Calculated properties

YScInN3 (P2/m) by GGA-PBEsol => bulk modulus B$_0$ 184 GPa
CaLuS2 (R-3m) by GGA-PBEsol => bulk modulus B$_0$ 84 GPa
W$_3$Ta$_2$Ge (R$\bar{3}$m) by GGA-PBEsol => bulk modulus B$_0$ 258 GPa
TiSn$_2$Se$_4$Te$_2$ (C2/m) by rVV10 (remark: doubtful: it relaxed to a cell whose proportions differ from the given one's by over 8%) => bulk modulus B$_0$ 25 GPa
La$_4$N$_3$ (Pm$\bar{3}$m) by HSE => bulk modulus B$_0$ 107 GPa
Mg2YAg3 (P4/mmm) by HSE => bulk modulus B$_0$ 61 GPa
InCd$_2$AgSe$_4$ (I$\bar{4}$2m) by PET-MAD-S 1.6 (machine-learned potential) => bulk modulus B$_0$ 47 GPa
NaAgS (P63/mmc) by GGA-PBEsol => bulk modulus B$_0$ 41 GPa